| crystal | space group | system | method | remark | result |
|---|---|---|---|---|---|
| B36Sc8TaTi9 | R-3m | - | DFT (r2SCAN) | - | net magnetization 0.00 μ_B/atom |
| Co3Fe2Si | Cmmm | - | DFT (r2SCAN) | - | volume per atom 11.2 A^3/atom |
| CsSe3Te(10-2) | P21/c | - | r²SCAN+rVV10 | - | E_vac − E_VBM 3.53 eV |
| C2TaTi | P-3m1 | - | DFT (r2SCAN) | - | net magnetization 0.00 μ_B/atom |
| GaSnY2 | P21/m | - | r²SCAN+rVV10 | - | formation enthalpy -0.85 eV per atom |
| H3S6Se2Ta4 | P-6m2 | - | DFT (r2SCAN) | - | bulk modulus B0 42 GPa |
| antiperovskite InNNi3 | - | V_N^0, N-rich conditions | DFT (PBEsol) | - | formation enthalpy 0.32 eV |
| fcc Ca | - | - | revTPSS | - | formation enthalpy 0.00 eV per atom |
| cotunnite (PbCl2) | Pnma | (001) surface | r²SCAN+rVV10 | - | electron affinity at the semilocal level 2.73 eV; semi-local DFT ionization potential (IP) 6.99 eV |
| Ge5Rh3U2 | Cmc21 | - | DFT (r2SCAN) | - | E_surf for the lowest-energy termination of the most easily formed face 1.00 J m⁻²; work function of the most stable termination of the lowest-energy surface 4.40 eV |
| FeIr4(231) | I4/m | - | r²SCAN+rVV10 | - | E_vac − EF 5.04 eV |
| Al4As4CdS | R3m | V_S | the study of a defect (r²SCAN+rVV10, against HSE06's band edges) | - | formation energy of the defect with the Fermi level at mid-gap, under growth conditions that favour it 1.35 eV |
| Co4Fe3Ge2 | P-3m1 | - | DFT (r2SCAN) | - | bulk modulus B0 202 GPa |
| CaRh2Ta | P4/mmm | - | DFT (r2SCAN) | - | calculated energy gap 0.00 eV |
| Zr3C2N | P-3m1 | (10-12) surface | DFT (r2SCAN) | - | γ_surf 1.64 J m⁻² |
| PbZrO3 | Pbam | interstitial Si | DFT (r2SCAN) | with the framework broken | binding energy of a single interstitial Si atom -2.64 eV |
| Ag2AlGaSe4(101) | I-4 | - | DFT (r2SCAN) | - | γ_surf 0.36 J m⁻² |
| F2HfO6P2 | P-3m1 | - | r²SCAN+rVV10 | - | net magnetization 0.00 μ_B/atom |
| Bi8NiO28Si7 | P1 | - | DFT (r2SCAN) | - | formation enthalpy -2.07 eV per atom |
| AlInSrTe4(100) | I222 | - | DFT (r2SCAN) | - | γ_surf 0.20 J m⁻² |
| As2CoMgO7 | P1 | - | r²SCAN+U | - | ρ_calc 4.37 g/cc; decomposition energy ΔEd (compound minus competing phases) 5 meV/atom |
| stannite-type Cu2GeS4Zn | - | - | an optimally tuned hybrid (PBE-based) | - | tuned amount of Fock exchange in the short range 25.4 %; Wannier spread Ω of the orbital used for tuning 0.76 Å² |
| Er3Ir2Li | P4/mmm | - | DFT (PBEsol) | - | ρ_calc 11.84 g/cc; decomposition energy ΔEd (compound minus competing phases) 122 meV/atom; DOS at the Fermi level 0.70 per eV per atom |
| La4In2O | I4/mmm | (001) surface | r²SCAN+rVV10 | - | E_vac − EF 2.74 eV |